Simulation summary

[hybrid DFT (HSE06)] monoclinic HfO2, Li_Hf, spin magnetic moments of 3 and 2 μB in charge states +2 and +1, respectively (remark: the same atoms are lower as another defect; the spin is unsure; such energies were too low in their lab check): vertical optical emission energy, conduction band to defect, charge +2 before capture = 4.21 eV
[r²SCAN+rVV10] (01-12) InF3, ligand transfer F* + HCl → Cl* + HF, which hands Cl to a top In atom (originally bonded to 6 F), in-plane supercell area: 1.17 nm2 (remark: not checked against measurements): adsorption energy before reaction (negative if bound) = -0.40 eV, reaction energy at infinite separation of both reactants and products = -0.31 eV, ΔE_rxn (separated reactants → adsorbed products, before desorption) = -1.05 eV, product desorption energy = 0.74 eV
[DFT (r2SCAN)] amorphous ternary oxide containing indium and gallium in a mole ratio of 3 to 1, O atom (bonded to 2 In and 1 Ga; 3.47 Å from the defect) at an O vacancy holding one H (charge +1; as H on metal; the missing O was bonded to 1 In and 2 Ga; nearest metals Ga at 1.8 Å, Ga at 2.2 Å, In at 2.3 Å, In at 3.2 Å and Ga at 3.2 Å) (remark: such values missed their lab check; a learned potential made the glass): C_Q(¹⁷O) = 5.00 MHz, quadrupole asymmetry parameter η = 0.43
[scalar-relativistic r²SCAN] an isolated pair of neutral S and In atoms, lowest electronic state found, spin-unrestricted (remark: the basis may hold a barely bound electron too tightly): N↑ − N↓ at 0.45 Å separation = 1
[PBE0-D3(BJ)] gas-phase reaction CH2F2 → CHF2 + H: R(C-H_LG) in the reactant, LG = leaving group = 1.092 Å, total Wiberg-Mayer bond order to the leaving ligand = 0.92, inverse compliance constant of the breaking bond = 525 N/m, q_Bader(LG), reactant (LG = leaving group) = 0.05 e, bond snapping energy (electronic, unrelaxed fragments) = 446 kJ/mol
[r²SCAN on r²SCAN+rVV10 geometries] pristine Mo(110), C atom (bonded to H, 2 C and Hf; one of 5 alike) of intact adsorbed HfCp(NMe2)3, 0.89 nm⁻² coverage (remark: the hole is probably overscreened in this small cell; a charge-transfer final state, so the main line may lie higher): net Bader charge of the core-ionized carbon atom, core-hole charge included = -1.29 e, core-hole-induced increase in the adsorbate's Bader electron count (overestimates CT) = 0.83
[CCSD(T)//ωB97X-D3(BJ)] ion-pair production in the gas phase (e + GeCl2(OH2) → H2O⁺ + GeCl2⁻ + e) (remark: not checked against measurements): thermodynamic threshold (T = 0 K) = 11.60 eV
[HSE06-D3(BJ)//r²SCAN+rVV10] otherwise H-covered Si(110), reaction Cl* + H* → HCl(g) (recombinative desorption) at two bonded surface atoms (Ge-Cl and Ge-H), 1.25 nm² cell (remark: r2SCAN+rVV10 missed its lab check on barriers): E_act = 2.07 eV, reverse barrier from the adsorbed products = 0.20 eV, energetic span of the reaction path, desorption included (largest rise from any state to a later one) = 2.19 eV
[PBE0-D3(BJ)//ωB97X-D3(BJ)] the gas-phase dissociative electron attachment e⁻ + MgEt2 → MgEt + C2H5⁻ (remark: not checked against measurements): thermodynamic threshold (T = 0 K) = 2.54 eV
[ωB97M-V/C-PCM//B3LYP-D4] the aqueous cleavage of the Ge-Sn bond of GeH2(OH)-SnH3 (a cluster model of GeSn) by HF, 3 further explicit waters, etchant at 1 mol/L, associative path (remark: this method missed its lab check; the change with temperature is unreliable): log₁₀(k_TST/s⁻¹) per bond (80 °C, [etchant] = 1 M) = -6.2
[optB88-vdW//r²SCAN+rVV10] hydroxylated monoclinic ZrO2(-111) facet bearing 4.5 bridging OH groups per square nanometer, reaction O-H* + Ru(tmm)(CO)3 → O-Ru(CO)3(tmm·H)* (Ru(tmm)(CO)3 = tricarbonyl(trimethylenemethane)ruthenium) at a full inhibitor layer of (dimethylamino)trimethylsilane (bound by SiMe3(NMe2) + H* → SiC3H9* + C2H7N; 3.0 per nm²), 1.33 nm² periodic slab model (remark: not checked against measurements; from a constrained structure, not a true saddle): ΔE_TS (vs. separated reactants) = 3.67 eV, ΔE‡ (from the adsorbed state) = 4.25 eV, shift of the transition-state energy by the inhibitor, inhibited less uninhibited surface, each at its best site = 3.54 eV
[r²SCAN+rVV10] low-density SiO2 glass, one He atom, most stable site in a single supercell, center 3.17 Å from the nearest unperturbed host atom, shortest guest–host distance d(He–O) = 3.17 Å (remark: not checked against measurements; the glass is a bond-switching model): incorporation energy E_inc (free-gas reference, negative means bound) = -0.04 eV, change in zero-point energy on dissolution = 0.01 eV
[LAK on r²SCAN geometries] underdense amorphous InGaZnO4 of density 4.75 g/cm³, Ga atom (neighbours O at 1.82, 1.84, 1.86 and 1.86 Å; nearest metal In at 2.95 Å; 3.3 Å from the defect) at an O vacancy holding one H (charge 0; as H on metal; the missing O was bonded to 2 In and 1 Ga; nearest metals Ga at 1.6 Å, In at 2.3 Å, In at 3.2 Å, Ga at 3.3 Å and In at 3.6 Å) (remark: a learned potential made the glass; this form is never the stable one in HSE06): s-projected atomic spin population (PAW sphere) = 0.004 electrons, α minus β p-electron population in the atom's PAW sphere = 0.006 electrons, on-site d spin population (PAW sphere) = 0.002 electrons
[r²SCAN+rVV10] hydrogen-covered 4H-SiC(11-20), reaction H* + H* → H2(g) (recombinative desorption) at two bonded surface atoms (Si-H and C-H), 1.07 nm² simulation cell (remark: not checked against measurements): energy change of reaction, final state = separated products = 3.05 eV, reaction energy ΔE before by-product desorption, products adsorbed = 2.97 eV, desorption energy of the gaseous product = 0.08 eV
[r²SCAN+rVV10] nonpolar layered hexagonal GaN in which the layers are held flat and scandium substitutes for 50% of all cations while occupying only alternate basal layers, Ga24Sc24N48 cell at its equilibrium lattice parameters (remark: the same calculation in HSE06 missed its lab check): theoretical band gap (counting any defect levels) = 0.84 eV
[r²SCAN+rVV10] cation-anion co-doped Hf0.5Zr0.5O2 (Nb on 12.5% of metal sites, N on 6.25% of anion sites) in the antipolar orthorhombic Pbca phase, fully relaxed Hf14Zr14Nb4O60N4 supercell, one special quasi-random structure: volume per cation site = 33.00 Å³
[ωB97M-V//ωB97X-D3(BJ)] gaseous IrCl2(NH2), name: amidodichloroiridium: Ir 5d character of the orbital vacated on vertical ionization = 69 %, Cl 3p character of the orbital vacated on vertical ionization = 30 %, root-mean-square orbital radius r_rms of the electron removed by vertical ionization = 1.6 Å
[r²SCAN + Boltzmann transport with a constant mean free path] SrGaSn (space group P63/mmc), r2SCAN structure (remark: not checked against measurements): orbital MR (B ⊥ I, Bλ = 100 T nm, three-axis average) = 1.2 %, orbital MR (B ⊥ I, Bλ = 1000 T nm, three-axis average) = 62 %, relative resistivity change from orbital motion in a longitudinal magnetic field, averaged over three axes at Bℓ = 100 T nm = 0.26 %, relative resistivity change from orbital motion in a longitudinal magnetic field, averaged over three axes at Bℓ = 1000 T nm = 7.3 %
[DFT (r2SCAN)] a-InGaZnO (In:Ga:Zn = 2:3:1), O atom (bonded to 1 In and 2 Ga; 2.48 Å from the defect) at an O vacancy (charge 0; the missing O was bonded to 2 In and 1 Ga; nearest metals In at 2.2 Å, In at 2.3 Å, Ga at 2.9 Å, In at 3.0 Å and Zn at 3.4 Å) (remark: not checked against measurements; a learned potential made the glass; it may ionize in a larger cell; with the core hole its sign may differ): initial-state ΔBE(O 1s) vs. the O mean in the defect-free film = 0.02 eV, O 1s BE shift (initial state only, same atom, defective minus pristine) = -0.01 eV
[ωB97X-D3(BJ)] the gas-phase protolysis SiH(CH3)3 + HI → SiHI(CH3)2 + CH4: internuclear separation of the reacting Si–C bond in the first reactant = 1.87 Å, MBO of the reacting Si–C bond in reactant 1 = 1.11, Hirshfeld partial charge on the Si atom of the first reactant = 0.36 e, bond distance d(H–I) (reactant 2, reacting bond) = 1.61 Å, MBO of the reacting H–I bond in reactant 2 = 0.99
[ωB97M-V//ωB97X-D3(BJ)] gaseous RuEt(CO)2⁻, anion of: dicarbonyl(ethyl)ruthenium: spin multiplicity of the lowest electronic state = 1
[ωB97M-V//ωB97X-D3(BJ)] gaseous ZrF(OH)2⁻, anion of: fluorodihydroxozirconium: spin multiplicity of the lowest electronic state = 1
[HSE06 on r²SCAN+rVV10 geometries] a free-standing (-111) film of 3 cation layers cut from monoclinic (P21/c) Hf0.5Zr0.5O2, Hf and Zr in alternate planes, bare (remark: this method missed its lab check; the k-mesh can miss a band edge): mean bulk-based ionization potential (IP) of the top and bottom surfaces = 7.89 eV
[DFT (r2SCAN)] amorphous In-Ga-Zn oxide (In:Ga:Zn = 1:1:4), O atom (neighbours Ga at 1.86 Å (which has 3 O), Zn at 1.95 Å (4 O), Zn at 1.95 Å (4 O); 3.2 Å from the defect) at an O vacancy (charge +1; the missing O was bonded to 1 In, 1 Ga and 2 Zn; nearest metals Ga at 1.8 Å, Zn at 2.0 Å, In at 2.5 Å, Zn at 2.6 Å and Ga at 3.2 Å) (remark: a learned potential made the glass; this form is never the stable one in HSE06): s-projected atomic spin population (PAW sphere) = 0.005 electrons, α minus β p-electron population in the atom's PAW sphere = 0.060 electrons